r²SCAN predicts that tetragonal BaAg2CrS4 (space group I-42m, no. 121) has a m_e* in the ab plane of 2.7 m₀ and an electron mass parallel to the c-axis of 1.7 m₀.
r2SCAN+rVV10 gives orthorhombic Sr3SiO (space group Imma, no. 74) an electron effective mass along b of 0.18 m₀, an a-axis electron effective mass of 0.20 m₀ and an electron mass parallel to the c-axis of 0.21 m₀.
r²SCAN gives monoclinic Li2ZrSn3S6 (space group C2/m, no. 12) a m_e* along [101] of 0.55 m₀, an electron effective mass along b of 1.1 m₀ and a m_e* along [10−1] of 1.1 m₀.
r²SCAN gives tetragonal ZrSiO4 (zirconium silicate) (space group I41/amd, no. 141) a m_e* in the ab plane of 2.5 m₀ and an electron mass parallel to the c-axis of 11 m₀.
r²SCAN gives tetragonal Rb3Hg2F7 (space group I4/mmm, no. 139) a m_e* in the ab plane of 0.49 m₀ and an electron mass parallel to the c-axis of 0.76 m₀.
r²SCAN gives Li2In2GeS6 (space group Cc) a m_e* (13° from [101]) of 0.42 m₀, a m_e* (13° from [10−1]) of 0.49 m₀ and an electron effective mass along b of 0.51 m₀.
r2SCAN+U predicts that tetragonal Ta2MoO6 (space group P42/mnm, no. 136) has a m_e* in the ab plane of 1.2 m₀ and an electron mass parallel to the c-axis of 1.0 m₀.
r2SCAN+U gives CoGe2F6 (space group C2/c) a m_e* at 4° from the ab-plane normal of 36 m₀.
r²SCAN predicts that La2SiO5 (space group P21/c) has an electron effective mass at 2° from the c axis of 1.4 m₀, an electron effective mass along b of 2.0 m₀ and a CB effective mass m_e* at 2° from the a* direction of 3.4 m₀.
r²SCAN predicts that rhombohedral BP (boron phosphide) (space group R-3m, no. 166) has a m_e* in the ab plane of 0.42 m₀ and an electron mass parallel to the c-axis of 0.25 m₀. Experimentally, BP (zincblende, F-43m) has an electron mass of 0.67 m_e (300 K).
r2SCAN+rVV10 predicts that tetragonal GeF4 (germanium tetrafluoride) (space group I4/mmm, no. 139) has a m_e* in the ab plane of 0.57 m₀ and an electron mass parallel to the c-axis of 0.96 m₀.
r²SCAN gives monoclinic ThTa2O7 (space group C2/m, no. 12) an electron effective mass along b of 0.41 m₀, an electron effective mass at 2° from the c axis of 1.4 m₀ and a CB effective mass m_e* at 2° from the a* direction of 38 m₀.